First-principles data

## monolayer PtSe2 on a polar monolayer of CuInP2Se6, √3×√3 on 1×1 cells, rotated by 30°, the polar layer strained to fit, the polar layer's dipole towards PtSe2, which lies on its side with the Cu
r2SCAN+rVV10 results
remark: not checked against measurements
interlayer binding energy: 18.54 meV/Å²
interlayer spacing between the facing atomic planes: 3.160 Å
electrostatic potential step (vacuum above minus below): 0.127 V
electron transfer from the polar layer to PtSe2: 7.21 ×10¹² cm⁻²

## parallel-stacked bilayer BN sliding from the Ab Bc to the Ab Ca configuration, atomic planes listed from the bottom, A/B/C for anions and a/b/c for cations
rev-vdW-DF2 results
remark: not checked against measurements; sensitive to the choice of valence shells
interlayer binding energy: 20.06 meV/Å²
sliding barrier: 4.18 meV per unit cell
sliding barrier per area: 0.766 meV/Å²
peak interlayer shear stress: 263 MPa

## a 5-layer stack of WS2 in AbA BcB CaC AbA BcB stacking, sites lettered from the bottom, anions in capitals
LDA results
remark: not checked against measurements; the LDA lacks long-range dispersion
interlayer binding energy (per interface): 12.10 meV/Å²

## bilayer of WSSe (S-W-Se from the bottom) on MoSSe (Se-Mo-S from the bottom) sliding from AbA BaB to AbA CbC stacking, site order bottom to top, uppercase = anion, coherently strained layers
rev-vdW-DF2 results
remark: not checked against measurements; sensitive to the choice of valence shells
interlayer binding energy (in AbA BaB stacking): 22.32 meV/Å²
sliding barrier (out of AbA BaB stacking): 19.75 meV per unit cell
sliding barrier per area (out of AbA BaB stacking): 2.185 meV/Å²
sliding barrier (out of AbA CbC stacking): 9.33 meV per unit cell
peak interlayer shear stress (out of AbA BaB stacking): 511 MPa

## a 4-layer stack of MoS2 in AbA BcB CaC BcB stacking, sites lettered from the bottom, anions in capitals
r2SCAN+rVV10 results
remark: not checked against measurements
interlayer binding energy (per interface): 22.05 meV/Å²

## bilayer of PtSSe (S-Pt-Se from the bottom) on H-MoTe2 sliding from AbA BcA to AbA CaB stacking, site order bottom to top, uppercase = anion, coherently strained layers
r2SCAN+rVV10 results
remark: not checked against measurements
interlayer binding energy (in AbA BcA stacking): 22.09 meV/Å²
sliding barrier (out of AbA BcA stacking): 32.86 meV per unit cell
sliding barrier per area (out of AbA BcA stacking): 2.975 meV/Å²
sliding barrier (out of AbA CaB stacking): 15.72 meV per unit cell
peak interlayer shear stress (out of AbA BcA stacking): 678 MPa

## 3 ML film of MoSe2 with layer sequence (AbA)(BcB)(CaC), atomic planes listed from the bottom, A/B/C for anions and a/b/c for cations
LDA results
remark: not checked against measurements; the LDA lacks long-range dispersion
interlayer binding energy (per interface): 12.98 meV/Å²

## 5-layer stack of WSe2 in AbA CaC BcB CbC BaB stacking, atomic planes listed from the bottom, A/B/C for anions and a/b/c for cations
LDA results
remark: not checked against measurements; the LDA lacks long-range dispersion
interlayer binding energy (per interface): 12.68 meV/Å²

## stack of α-In2Se3-type Ga2Se3 (fourfold side down), α-In2Se3-type Ga2Se3 (fourfold side up) and α-In2Se3-type Ga2Se3 (fourfold side up) (bottom to top) in AbBcA BaCcB CbAaC stacking, atomic planes listed from the bottom, A/B/C for anions and a/b/c for cations
optB86b-vdW results
remark: not checked against measurements; rough, as the gap is nearly or fully closed
interlayer binding energy (per interface): 19.97 meV/Å²
electrostatic potential step (vacuum above minus below): 884.7 mV
out-of-plane 2D polarization (positive upward): 7.833 pC/m

## bilayer of H-MoSTe (S-Mo-Te from the bottom) on MoSe2 sliding from AbA BaB to AbA CbC stacking, site order bottom to top, uppercase = anion, coherently strained layers
optB86b-vdW results
remark: not checked against measurements; sensitive to the choice of valence shells
interlayer binding energy (in AbA BaB stacking): 25.07 meV/Å²
sliding barrier (out of AbA BaB stacking): 18.68 meV per unit cell
sliding barrier per area (out of AbA BaB stacking): 1.963 meV/Å²
sliding barrier (out of AbA CbC stacking): 11.16 meV per unit cell
peak interlayer shear stress (out of AbA BaB stacking): 459 MPa

## stack of α-In2Se3 (fourfold side down), α-In2Se3 (fourfold side down) and α-In2Se3 (fourfold side up) (bottom to top) in AbBcA CaAbC BaCcB stacking, atomic planes listed from the bottom, A/B/C for anions and a/b/c for cations
rev-vdW-DF2 results
remark: not checked against measurements; rough, as the gap is nearly or fully closed
interlayer binding energy (per interface): 16.94 meV/Å²
electrostatic potential step (vacuum above minus below): -679.4 mV
out-of-plane 2D polarization (positive upward): -6.016 pC/m

## R-stacked bilayer H-MoTe2 along the AbA BcB → AbA CaC sliding path, in-plane lattice strained -1% along both axes, site letters run upward, cations lowercase and anions uppercase
rev-vdW-DF2 results
remark: not checked against measurements; sensitive to the choice of valence shells
interlayer binding energy: 22.71 meV/Å²
sliding barrier: 21.26 meV per unit cell
sliding barrier per area: 2.018 meV/Å²
peak interlayer shear stress: 508 MPa

## stack of two antiparallel HfS2 monolayers slipping from the AbC AcB to the AbC BaC stacking sequence, atomic planes listed from the bottom, A/B/C for anions and a/b/c for cations
LDA results
remark: not checked against measurements; the LDA lacks long-range dispersion
interlayer binding energy: 10.54 meV/Å²

## van der Waals heterostructure of monolayer HfSe2 on polar monolayer In2S3 (α-In2Se3 structure), 1×1 overlayer on a 1×1 polar substrate strained to fit, tetrahedral side up, substrate P↑ (toward HfSe2)
r2SCAN+rVV10 results
remark: not checked against measurements
interlayer binding energy: 16.59 meV/Å²
interlayer spacing between the facing atomic planes: 3.070 Å
electron transfer from the polar layer to HfSe2: -0.38 ×10¹² cm⁻²

## stack of MoSe2, WSe2 and WSe2 (bottom to top) in AbA BcB AbA stacking, site order bottom to top, uppercase = anion, coherently strained layers
LDA results
remark: not checked against measurements; the LDA lacks long-range dispersion
interlayer binding energy (per interface): 12.54 meV/Å²

## monolayer GaSe on a polar monolayer of α-In2Se3-type Ga2Se3, 1×1 on 1×1 cells, the polar layer strained to fit, the polar layer's dipole towards GaSe, which lies on its fourfold side
r2SCAN+rVV10 results
remark: not checked against measurements
interlayer binding energy: 15.16 meV/Å²
interlayer spacing between the facing atomic planes: 3.280 Å
electrostatic potential step (vacuum above minus below): 1.283 V
electron transfer from the polar layer to GaSe: 0.52 ×10¹² cm⁻²

## GaS monolayer on a polar CuInP2S6 monolayer, √3×√3/1×1 supercell, twist angle 30°, polar layer strained to match, its polarization pointing toward GaS, which is on its Cu side
rev-vdW-DF2 results
remark: not checked against measurements
interlayer binding energy: 17.24 meV/Å²
interlayer spacing between the facing atomic planes: 3.110 Å
electrostatic potential step (vacuum above minus below): 0.494 V

## monolayer InSe on a polar monolayer of α-In2Se3, 1×1 on 1×1 cells, the polar layer strained to fit, the polar layer's dipole away from InSe, which lies on its sixfold side
optB86b-vdW results
remark: not checked against measurements
interlayer binding energy: 20.06 meV/Å²
interlayer spacing between the facing atomic planes: 2.920 Å
electrostatic potential step (vacuum above minus below): -1.040 V

## bilayer of α-In2Se3-type In2S3 (fourfold side down) on α-In2Se3-type In2S3 (fourfold side up) sliding from AcBbA BcCaB to AcBbA CaAbC stacking, atomic planes listed from the bottom, A/B/C for anions and a/b/c for cations
optB86b-vdW results
remark: not checked against measurements; a layer's own planes slip at some shifts, so it may keep its form only by symmetry; sensitive to the choice of valence shells
interlayer binding energy: 18.97 meV/Å²
peak interlayer shear stress: 340 MPa

## van der Waals heterostructure of monolayer BN on polar monolayer Ga2Se3 (α-In2Se3 structure), √7×√7 on √3×√3 cells, rotated by 11°, the polar layer strained to fit, the polar layer's dipole away from BN, which lies on its sixfold side
rev-vdW-DF2 results
remark: not checked against measurements
interlayer binding energy: 15.26 meV/Å²
interlayer spacing between the facing atomic planes: 3.430 Å
electrostatic potential step (vacuum above minus below): -0.874 V

## 5-layer stack of GaS in AbbA CaaC AbbA CaaC AbbA stacking, atomic planes listed from the bottom, A/B/C for anions and a/b/c for cations
r2SCAN+rVV10 results
remark: not checked against measurements
interlayer binding energy (per interface): 15.60 meV/Å²
electrostatic potential step (vacuum above minus below): 0.0 mV
out-of-plane 2D polarization (positive upward): 0.000 pC/m

## bilayer of GaSe-type In2SSe (Se-In-In-S from the bottom) on InSe sliding from AbbA BccB to AbbA CaaC stacking, site order bottom to top, uppercase = anion, coherently strained layers
rev-vdW-DF2 results
remark: not checked against measurements; sensitive to the choice of valence shells
interlayer binding energy (in AbbA CaaC stacking): 15.98 meV/Å²
sliding barrier (out of AbbA CaaC stacking): 18.85 meV per unit cell
sliding barrier per area (out of AbbA CaaC stacking): 1.364 meV/Å²
sliding barrier (out of AbbA BccB stacking): 18.43 meV per unit cell
peak interlayer shear stress (out of AbbA CaaC stacking): 296 MPa

## a bilayer of H-MoSTe (Te-Mo-S from the bottom) on WSe2 sliding from AbA BcB to AbA CaC stacking, sites lettered from the bottom, anions in capitals, strained to a common lattice
r2SCAN+rVV10 results
remark: not checked against measurements
interlayer binding energy (in AbA CaC stacking): 21.56 meV/Å²
sliding barrier (out of AbA CaC stacking): 16.07 meV per unit cell
sliding barrier per area (out of AbA CaC stacking): 1.679 meV/Å²
sliding barrier (out of AbA BcB stacking): 10.69 meV per unit cell
peak interlayer shear stress (out of AbA CaC stacking): 419 MPa

## vertical stack of GaSe-type monolayer AlS (top) and polar monolayer α-In2Se3 (bottom), 2×2 on √3×√3 cells, rotated by 30°, the polar layer strained to fit, the polar layer's dipole away from GaSe-type AlS, which lies on its sixfold side
r2SCAN+rVV10 results
remark: not checked against measurements
interlayer binding energy: 12.00 meV/Å²
interlayer spacing between the facing atomic planes: 3.460 Å
electrostatic potential step (vacuum above minus below): -1.216 V
electron transfer from the polar layer to GaSe-type AlS: -2.48 ×10¹² cm⁻²